Crystal & Symmetry & System & Theory & Result \\
\hline
Mg2CuAs2O8 & P-1 & (001) surface, 18.6 Å film & r2SCAN meta-GGA & surface energy 0.53 J/m^2 \\
NbS6Se2W3 & P3m1 & - & GFN1-xTB (tight binding) & mean density of states in a window of roughly ±0.4 eV centred on E_F 0.249 states/eV per atom \\
C4Nb2SiTa & P3m1 & neutral missing Ta atom (V_Ta), periodic cell with 32 atoms & LAK & mean density of states in a window of roughly ±0.4 eV centred on E_F 0.364 states/eV per atom \\
barium vanadium oxide Ba2V3O9 & P21 & Y at the vanadium position (Y_V) (site 1 of 3), 1/6 substitution & r2SCAN+D3(BJ)-ATM & computed widest band gap in the vicinity of the Fermi level 0.444 eV; computed ε(lowest unoccupied) − ε(highest occupied) 0.444 eV \\
Ba-Ni-Cu compound Ba6NiCu & P-31c & Zn at the Ni position (Zn_Ni), 1/4 substitution & r2SCAN+rVV10 & substitution energy -0.21 eV \\
Pt-Pd-In compound Pt2PdIn4 & R-3m & (10-11) surface plane, 3.6 Å thick & DFT (PBEsol) & E_vac − E_F 4.10 eV \\
chalcopyrite AlCuSe2 & - & As at the Cu position (As_Cu), 1/10 substitution & HSE06 hybrid DFT & substitution energy 2.94 eV \\
Ta-Mo-Zn compound Ta3MoZn8 & P3m1 & neutral missing Zn atom (V_Zn) (site 2 of 4), periodic cell with 36 atoms & DFT (PBEsol) & mean density of states in a window of roughly ±0.4 eV centred on E_F 0.499 states/eV per atom \\
VP2S6 & R3 & - & DFT-LDA & computed E_g 0.00 eV \\
Ti-V-Ir compound TiV2Ir & P42/mmc & - & r2SCAN meta-GGA & mean density of states in a window of roughly ±0.4 eV centred on E_F 0.790 states/eV per atom \\
Rh-Pt-Cu compound RhPtCu2 & R3m & (11-20) surface plane, 6.6 Å thick & r2SCAN meta-GGA & E_vac − E_F 4.64 eV \\
Y6ZnSe5 & C2/m & neutral Zn interstitial, 36-atom cell & HSE06 hybrid DFT & mean density of states in a window of roughly ±0.4 eV centred on E_F 0.315 states/eV per atom \\